Simulation summary

[r2SCAN+rVV10] Ba8RhAu2 [C2/m, monoclinic]: K_0 = 12 GPa
[r²SCAN] Ta2Ni9Zn [P4/mmm]: K_0 = 224 GPa
[r2SCAN+U] K4Ni3O6 [P1, triclinic]: K_0 = 42 GPa
[r²SCAN] ScPdAu6 [C2/m]: K_0 = 148 GPa
[r²SCAN] TaGe [Immm, orthorhombic]: K_0 = 172 GPa
[r²SCAN] Ca2Pd3ZnGe4 [P-4m2]: K_0 = 93 GPa
[r²SCAN] YC2 [C2/m, monoclinic]: K_0 = 120 GPa
[r²SCAN] Zr6RhP2 [P-62m, hexagonal]: K_0 = 137 GPa
[r²SCAN] PdPtCuZn [F-43m, cubic]: K_0 = 189 GPa
[r2SCAN+rVV10] C6H16CdN2O11 [C2/c, monoclinic]: K_0 = 21 GPa
[r²SCAN] In2Ga7 [P-31m, trigonal]: K_0 = 52 GPa
[r²SCAN] VCr3Rh12 [P4/mmm]: K_0 = 240 GPa
[r²SCAN] TiNbZn6 [P4/mmm, tetragonal]: K_0 = 120 GPa
[r²SCAN] cubic double perovskite Sr2MgTeO6 [Fm-3m]: K_0 = 136 GPa
[r2SCAN+rVV10] K2GeSe4 [P21/c, monoclinic]: K_0 = 18 GPa
[r2SCAN+U] La2CoTi3O10 [I-4m2, tetragonal]: K_0 = 153 GPa
[r²SCAN] Li(H2SeO3)(HSeO3) [Pc, monoclinic]: K_0 = 30 GPa
[r2SCAN+rVV10] CdCN3H6I3 [Cc, monoclinic]: K_0 = 12 GPa
[r²SCAN] RuIrGaGe [F-43m, cubic]: K_0 = 238 GPa
[r²SCAN] Dy2NiAs2 [P63/mmc, hexagonal]: K_0 = 104 GPa
[r2SCAN+U] Ca3Cr3(PO4)4 [P-1, triclinic]: K_0 = 78 GPa
[r²SCAN] Ca2Au2AsP [P-6m2, hexagonal]: K_0 = 73 GPa
[r2SCAN+rVV10] BaSr2Pd2 [Cmc21, orthorhombic]: K_0 = 26 GPa
[r²SCAN] Nb3VIr4 [P2/m, monoclinic]: K_0 = 271 GPa
[r2SCAN+U] MnGe2O6 [P42/mnm]: K_0 = 251 GPa
[r²SCAN] MgZn2-type TbRe2: K_0 = 214 GPa
[r²SCAN] ScNbO4 [Pnc2, orthorhombic]: K_0 = 168 GPa
[r²SCAN] Ca3Au7Sn2Ge2 [Imm2, orthorhombic]: K_0 = 82 GPa
[r²SCAN] Sc4SiCSb [Cmcm, orthorhombic]: K_0 = 92 GPa
[r2SCAN+rVV10] InSb3Te6 [P21/m]: K_0 = 25 GPa
[r²SCAN] LuCoC2 [Amm2, orthorhombic]: K_0 = 189 GPa
[r2SCAN+rVV10] La6AsP5 [C2/m, monoclinic]: K_0 = 77 GPa